Crystal  Space group  Case  Functional  Remark  Result
RbPbSbBr6  P312  -  LDA  doubtful: it relaxed to a cell whose proportions differ from the given one's by over 8%  formation energy per atom -1.3 eV atom⁻¹
SnGeS4  P21  -  r2SCAN  -  formation energy per atom -0.3 eV atom⁻¹
NaICl2  C2/c  -1% equibiaxial strain in (001)  MACE-MPA-0 (machine-learned potential)  without LO-TO splitting  maximum zone-center phonon frequency (no LO-TO splitting) 274 1/cm
ZrCuPdAl  F-43m  -  HSE06  -  density of states N(E) averaged over approximately E_F ± 0.2 eV 0.274 states/eV per atom; average electron speed at the Fermi level 5.555 10⁵ m/s